| Crystal | Functional | Remark | Result |
|---|---|---|---|
| bilayer ScAgP2S6 | r²SCAN+rVV10 | - | normal stiffness 41.0 GPa/nm; shear stiffness 14.5 GPa/nm; gap between the layers' outermost nuclei 3.144 Å |
| bilayer Sb2Se2S | r²SCAN+rVV10 | - | normal stiffness 41.0 GPa/nm; shear stiffness 15.7 GPa/nm; gap between the layers' outermost nuclei 2.816 Å |
| bilayer of MnBi₂Se₄ | r²SCAN+rVV10 | - | normal stiffness 36.6 GPa/nm; shear stiffness 15.2 GPa/nm; gap between the layers' outermost nuclei 2.893 Å |
| bilayer of Bi₂Te₂Se | r²SCAN+rVV10 | - | normal stiffness 34.0 GPa/nm; shear stiffness 15.4 GPa/nm; gap between the layers' outermost nuclei 3.102 Å |
| bilayer of NbSe₂Cl₂ | r²SCAN+rVV10 | - | normal stiffness 44.1 GPa/nm; shear stiffness 12.7 GPa/nm; gap between the layers' outermost nuclei 2.216 Å |
| bilayer Nb2AgS4 | r²SCAN+rVV10 | - | normal stiffness 77.4 GPa/nm; shear stiffness 10.5 GPa/nm; gap between the layers' outermost nuclei 3.027 Å |
| bilayer of Mg₃Si₄O₁₀(OH)₂ | r²SCAN+rVV10 | this method failed a lab check: normal stiffness | normal stiffness 76.6 GPa/nm |
| bilayer of InSiS₃ | r²SCAN+rVV10 | - | normal stiffness 47.8 GPa/nm; shear stiffness 10.1 GPa/nm; gap between the layers' outermost nuclei 3.201 Å |
| bilayer AgTe | r²SCAN+rVV10 | - | normal stiffness 50.5 GPa/nm; shear stiffness 20.4 GPa/nm; gap between the layers' outermost nuclei 3.031 Å |
| bilayer Sr2CuO2Br2 | r²SCAN+rVV10 | this method failed a lab check: normal stiffness | normal stiffness 37.1 GPa/nm |
| bilayer V2Te3 | r²SCAN+rVV10 | - | normal stiffness 48.2 GPa/nm; shear stiffness 13.1 GPa/nm; gap between the layers' outermost nuclei 2.762 Å |
| bilayer of SiAs₂ | r²SCAN+rVV10 | this method failed a lab check: normal stiffness | normal stiffness 46.6 GPa/nm |